r²SCAN run on tetragonal calcium oxide CaO2 (I4/mmm, No. 139) finished: lattice mismatch strain on Ge(001) (best symmetry-preserving match) = 13.2 %, minimum matching area on Ge(001) within 2% lattice mismatch = 113 Å², lattice mismatch strain with Ge(001) for the best simple match that retains symmetry = 13.2 %, epitaxial strain on Ge(001) (best simple match) = 13.2 %
r²SCAN run on tetragonal Cu2GaBSe4 (I-4, No. 82) finished: lattice mismatch strain on Ge(001) (best symmetry-preserving match) = 4.4 %, minimum matching area on Ge(001) within 2% lattice mismatch = 145 Å², lattice mismatch strain with Ge(001) for the best simple match that retains symmetry = 4.4 %, epitaxial strain on Ge(001) (best simple match) = 4.4 %